Simulation summary

Q: What does LAK ΔSCF on r²SCAN geometries give for an O atom (neighbours Ga at 1.89 Å (which has 3 O), Zn at 1.98 Å (4 O), Zn at 2.07 Å (4 O), In at 2.27 Å (6 O); 2.43 Å from the defect) at an O vacancy (charge 0; the missing O was bonded to 2 Ga and 1 Zn; nearest metals Ga at 1.4 Å, Ga at 1.4 Å, Zn at 2.1 Å, In at 3.1 Å and Zn at 3.2 Å) in amorphous phase of In-Ga-Zn-O with 1:1:2 cation stoichiometry (remark: not checked against measurements; a learned potential made the glass)?
A: The core-level O 1s binding-energy shift (relative to its element's mean in the defect-free film) is 0.24 eV.

Q: What does r²SCAN ΔSCF on r²SCAN+rVV10 geometries give for an O atom (bonded to C, and to Si of the surface; O-C 1.20 Å, O-surface Si 1.95 Å) of intact adsorbed Cr(CO)6 on clean Si(100)-p(2×2) with buckled dimers (at a coverage of 0.85/nm²) (remark: not checked against measurements; less sure, as electrons probably drifted into a level that the hole pulls down)?
A: The core-level O 1s binding-energy shift (relative to O bonded to C in gaseous Cr(CO)6) is -1.11 eV and the final-state (screening) part of the O 1s shift (relative to O bonded to C in gaseous Cr(CO)6) is -1.95 eV.

Q: What does PBEsol ΔSCF on r²SCAN geometries give for Sn on In's site next to interstitial O in InGaZnO4 (space group P2/m) (Ga and Zn ordered in rows, charge +1, on the In site with 6 O at 2.15 to 2.21 Å and the O site with 1 Ga at 1.94 Å and 3 In at 2.21 to 2.23 Å, atom: O with 1 O at 1.45 Å, 1 Ga at 1.91 Å and 1 In at 2.18 Å, part of the defect) (remark: such values missed their lab check)?
A: The core-level O 1s binding-energy shift (relative to the mean over O's sites in the perfect crystal) is 2.11 eV.

Task: estimate the PBEsol ΔSCF on r²SCAN+rVV10 geometries result for an O atom (in O2; bonded to O, and to N of the surface) of reacted O2 (split into O (on N) and O (on Si)) on amorphous Si₃N₄ with areal densities of 4.3 × 10¹⁴ NH₂/cm² and 4.3 × 10¹⁴ NH/cm² (at a coverage of 0.86/nm²) (remark: not checked against measurements; one small patch, and a learned potential made the glass; the surface is metastable, as it has a lower form; other products may be lower; less sure, as electrons probably drifted into a level that the hole pulls down).
Answer: core-level O 1s binding-energy shift (relative to O bonded to 2 H in gaseous H2O) -2.81 eV

Task: estimate the PBEsol ΔSCF on r²SCAN geometries result for N on O's site in cubic Y2O3 (space group Ia-3) (charge -1, atom: O with 4 Y at 2.22 to 2.36 Å, 3.0 Å from the defect) (remark: such values missed their lab check).
Answer: core-level O 1s binding-energy shift (relative to the perfect crystal) -0.37 eV

Task: estimate the HSE06 ΔSCF on r²SCAN geometries result for an O atom (of a hydroxyl; neighbours In at 2.10 Å (which has 5 O), Zn at 2.17 Å (5 O), In at 2.41 Å (4 O); H at 0.979 Å; 0.98 Å from the defect) at interstitial H (charge -1; as a hydroxyl; nearest metals Zn at 2.3 Å, In at 2.5 Å, Ga at 2.6 Å, In at 2.8 Å and In at 3.4 Å) in amorphous phase of In-Ga-Zn-O with 3:2:1 cation stoichiometry (remark: a learned potential made the glass; it may ionize in a larger cell; metals trap two of the electrons, and in HSE06 such forms are almost never as stable as charge +1; without the cell's charged background, about 0.2 eV higher per unit of positive charge).
Answer: core-level O 1s binding-energy shift (relative to its element's mean in the defect-free film) 1.09 eV

Task: estimate the PBEsol ΔSCF on r²SCAN+rVV10 geometries result for an O atom (in a molecule with no bond to the surface; bonded to C and Si; one of 3 alike) of intact adsorbed Si(nPr)(OMe)3 on non-crystalline SiO₂ carrying 4.1 Si-CH₃ terminations per nm² of surface (at a coverage of 0.69/nm²) (remark: not checked against measurements; one small patch, and a learned potential made the glass).
Answer: core-level O 1s binding-energy shift (relative to O bonded to C and Si in gaseous Si(nPr)(OMe)3) -0.65 eV

Q: What does r²SCAN ΔSCF on HSE06 geometries give for an O atom (bonded to 2 Si at 1.62 to 1.65 Å with an angle of 131°; 3.1 Å from the defect's centre; 1.5 Å into the amorphous SiO2 from the interface) at a Si dangling bond (backed by three Si, a centre of the Pb family) (charge 0; spin moment 1 μB; 0.9 Å into the Si from the interface) in a stack of SiO₂ on (001) silicon under 1.5% in-plane biaxial compression (remark: atoms' shifts narrowly missed their lab check; one small model of the interface; the mean of any spin-split line)?
A: The core-level O 1s binding-energy shift (relative to the same atom without the defect) is -0.04 eV.

Q: What does r²SCAN ΔSCF give for the S_O-Hᵢ complex in monoclinic hafnia (space group P2₁/c) (charge +1, on the O site with 3 Hf at 2.04 to 2.14 Å, atom: O with 1 H at 0.98 Å, 3 Hf at 2.22 to 2.27 Å, 2 O at 2.53 to 2.66 Å and 1 S at 2.67 Å, 1.0 Å from the defect) (remark: such values missed their lab check)?
A: The core-level O 1s binding-energy shift (relative to the same site in the perfect crystal) is 2.15 eV, the core-level O 1s binding-energy shift (relative to the mean over O's sites in the perfect crystal) is 1.91 eV, the initial-state part of the O 1s shift (relative to the same site in the perfect crystal) is 1.58 eV and the final-state (screening) part of the O 1s shift (relative to the same site in the perfect crystal) is 0.57 eV.

Task: estimate the PBEsol ΔSCF on HSE06 geometries result for an O atom (bonded to 3 Al at 1.78 to 2.01 Å and 1 Hf at 2.66 Å; 2.4 Å from the defect's centre; 1.5 Å into the amorphous Al2O3 from the interface) at an O vacancy (charge 0; 0.3 Å into the amorphous Al2O3 from the interface) in a stack of a-HfO₂/a-Al₂O₃ stack (remark: atoms' shifts narrowly missed their lab check; one small model of the interface; the band offset between the layers probably has the wrong sign).
Answer: core-level O 1s binding-energy shift (relative to the mean line inside the amorphous HfO2 without the defect) 0.98 eV, initial-state part of the O 1s shift (relative to the mean line inside the amorphous HfO2 without the defect) 0.44 eV and final-state (screening) part of the O 1s shift (relative to the mean line inside the amorphous HfO2 without the defect) 0.54 eV

Task: estimate the r²SCAN ΔSCF result for an O atom (bonded to 1 Mg at 1.96 Å and 2 Hf at 1.96 to 2.06 Å; bonded to the added Mg; 4.2 Å into the monoclinic HfO2(010) from the electrode's outer plane) at Mg on Hf's site (3.2 Å into the monoclinic HfO2(010) from the electrode's outer plane) in a stack of MIM structure with a monoclinic HfO₂(010) dielectric, TiN(001) electrodes and 3.7 × 10¹⁴ cm⁻² of excess O (remark: atoms' shifts narrowly missed their lab check; one small model of the interface; the shift's zero is unsure by a few tenths of an eV).
Answer: core-level O 1s binding-energy shift (relative to the mean line 3 to 5.5 Å from the metal in the monoclinic HfO2(010) without the defect) -0.79 eV

Q: What does LAK ΔSCF on r²SCAN geometries give for an O atom (neighbours In at 2.15 Å (which has 5 O), In at 2.19 Å (5 O), In at 2.23 Å (5 O), In at 2.62 Å (5 O); 1.94 Å from the defect) at an O vacancy (charge 0; the missing O was bonded to 4 In; nearest metals In at 2.0 Å, In at 2.1 Å, In at 2.3 Å, In at 2.4 Å and In at 3.5 Å) in amorphous oxide of In and Zn in the atomic ratio 5:1 (remark: not checked against measurements; a learned potential made the glass; it may ionize in a larger cell)?
A: The core-level O 1s binding-energy shift (relative to its element's mean in the defect-free film) is 0.16 eV.

Task: estimate the HSE06 ΔSCF result for an O atom (bonded to 3 Hf at 2.02 to 2.21 Å; 2.0 Å from the defect's centre; 3.5 Å into the amorphous HfO2 from the interface) at an O vacancy (charge 0; 2.7 Å into the amorphous HfO2 from the interface) in a stack of a-HfO₂/a-SiO₂ stack (remark: atoms' shifts narrowly missed their lab check; one small model of the interface).
Answer: core-level O 1s binding-energy shift (relative to the mean line inside the amorphous HfO2 without the defect) 0.13 eV

Task: estimate the HSE06 ΔSCF on r²SCAN geometries result for an O atom (of a hydroxyl; neighbours Zn at 2.03 Å (which has 4 O), In at 2.16 Å (5 O), In at 2.41 Å (6 O); H at 1.019 Å; 1.02 Å from the defect) at interstitial H (charge +1; as a hydroxyl; nearest metals Zn at 2.4 Å, Zn at 2.4 Å, In at 2.7 Å, In at 2.8 Å and In at 2.8 Å) in amorphous phase of In-Ga-Zn-O with 2:1:3 cation stoichiometry (remark: a learned potential made the glass; without the cell's charged background, about 0.2 eV higher per unit of positive charge).
Answer: core-level O 1s binding-energy shift (relative to its element's mean in the defect-free film) 0.89 eV

Task: estimate the HSE06 ΔSCF on r²SCAN geometries result for a Bi_In center in bixbyite indium(III) oxide (space group Ia3̄) (charge 0, on the In site with 6 O at 2.13 to 2.23 Å, atom: O with 3 In at 2.13 to 2.23 Å and 1 Bi at 2.33 Å, 2.3 Å from the defect) (remark: such values missed their lab check).
Answer: core-level O 1s binding-energy shift (relative to the perfect crystal) -0.13 eV

Q: What does HSE06 ΔSCF on r²SCAN geometries give for an O atom (neighbours Zn at 1.91 Å (which has 4 O), Zn at 1.95 Å (3 O), Zn at 1.98 Å (4 O), In at 2.15 Å (6 O); 2.37 Å from the defect) at an O vacancy holding one H (charge -1; as H on metal; the missing O was bonded to 2 In and 2 Zn; nearest metals Zn at 1.9 Å, Zn at 2.0 Å, In at 2.2 Å, In at 2.4 Å and Zn at 3.3 Å) in amorphous oxide of In and Zn in the atomic ratio 1:2 (remark: not checked against measurements; a learned potential made the glass; it may ionize in a larger cell; metals trap two of the electrons, and in HSE06 such forms are almost never as stable as charge +1; without the cell's charged background, about 0.2 eV higher per unit of positive charge)?
A: The core-level O 1s binding-energy shift (relative to its element's mean in the defect-free film) is 0.37 eV.

Task: estimate the r²SCAN ΔSCF result for a Cl_O center in rock-salt magnesium oxide (charge +1, atom: O with 6 Mg at 1.94 to 2.13 Å, 4.3 Å from the defect) (remark: such values missed their lab check).
Answer: core-level O 1s binding-energy shift (relative to the perfect crystal) 0.53 eV, initial-state part of the O 1s shift (relative to the perfect crystal) 0.48 eV and final-state (screening) part of the O 1s shift (relative to the perfect crystal) 0.05 eV

Task: estimate the PBEsol ΔSCF on r²SCAN+rVV10 geometries result for an O atom (bonded to N, and to Si of the surface) of intact adsorbed Co(CO)3(NO) on bare CoSi2(111), ending in a Si-Co-Si trilayer (coverage 0.91 per nm²) (remark: not checked against measurements; at best metastable, as a reacted form is lower).
Answer: core-level O 1s binding-energy shift (relative to O bonded to N in gaseous Co(CO)3(NO), after adding the adsorbate-free surface's work function) -4.09 eV

Task: estimate the r²SCAN ΔSCF on HSE06 geometries result for an O atom (bonded to 1 H at 1.01 Å, 1 Ga at 1.97 Å and 2 In at 2.17 to 2.42 Å; bonded to the added H; 4.1 Å into the amorphous InGaZnO4 from the interface) at Sn on Ga's site with added H (charge +2; 3.1 Å into the amorphous InGaZnO4 from the interface) in a stack of a-SiO₂/a-InGaZnO₄ stack (remark: atoms' shifts narrowly missed their lab check; one small model of the interface).
Answer: core-level O 1s binding-energy shift (relative to the same atom without the defect) 2.29 eV

Q: What does r²SCAN ΔSCF give for an O atom (of a hydroxyl; neighbours Ga at 1.90 Å (which has 4 O), Zn at 2.00 Å (4 O); H at 0.974 Å; 0.97 Å from the defect) at interstitial H (charge -1; as a hydroxyl; nearest metals Ga at 2.4 Å, Zn at 2.7 Å, Ga at 2.8 Å, Zn at 2.8 Å and Zn at 3.0 Å) in amorphous phase of In-Ga-Zn-O with 3:1:1 cation stoichiometry (remark: a learned potential made the glass; it may ionize in a larger cell; metals trap two of the electrons, and in HSE06 such forms are almost never as stable as charge +1; includes a lasting rearrangement of the glass; without the cell's charged background, about 0.2 eV higher per unit of positive charge)?
A: The core-level O 1s binding-energy shift (relative to its element's mean in the defect-free film) is 1.49 eV.

Q: What does RPBE ΔSCF on r²SCAN+rVV10 geometries give for an O atom (bonded to O, and to Ru of the surface; one of 2 alike) of intact adsorbed O3 on Ru(0001) fully covered with fcc-site H (at a coverage of 0.99/nm²) (remark: not checked against measurements; at best metastable, as a reacted form is lower; a bond of the surface opens)?
A: The core-level O 1s binding-energy shift (relative to O bonded to O in gaseous O3, after adding the adsorbate-free surface's work function) is -6.30 eV.

Q: What does PBEsol ΔSCF on r²SCAN geometries give for an Oᵢ center in ordered Hf₀.₅Zr₀.₅O₂ (space group Pc) (polar orthorhombic phase, Hf and Zr in alternate (001) planes, charge 0, on the O site with 2 Zr at 2.04 to 2.16 Å and 1 Hf at 2.13 Å, atom: O with 1 O at 1.46 Å, 2 Zr at 2.08 to 2.13 Å and 1 Hf at 2.73 Å, bonded to the defect's own O) (remark: such values missed their lab check)?
A: The core-level O 1s binding-energy shift (relative to the same site in the perfect crystal) is 2.38 eV and the core-level O 1s binding-energy shift (relative to the mean over O's sites in the perfect crystal) is 2.16 eV.

Task: estimate the HSE06 ΔSCF result for an O atom (bonded to 2 Zr at 2.04 to 2.16 Å and 1 Hf at 2.07 Å; 2.4 Å from the defect's centre; 2.9 Å into the orthorhombic Hf0.5Zr0.5O2 from the interface) at an O vacancy (charge 0; 1.8 Å into the orthorhombic Hf0.5Zr0.5O2 from the interface) in a stack of orthorhombic Hf0.5Zr0.5O2(100) on amorphous SiO2 (remark: atoms' shifts narrowly missed their lab check; one small model of the interface; the alloy is an ordered stand-in).
Answer: core-level O 1s binding-energy shift (relative to the same atom without the defect) 0.32 eV

Q: What does HSE06 ΔSCF give for an O atom (bonded to 4 Hf at 2.07 to 2.28 Å; 4.8 Å into the amorphous HfO2 from the interface at the Ga face (0001) of GaN) in a stack of HfO2 on GaN(0001) (remark: atoms' shifts narrowly missed their lab check; one small model of the interface)?
A: The core-level O 1s binding-energy shift (relative to the mean line inside the amorphous HfO2) is 0.17 eV.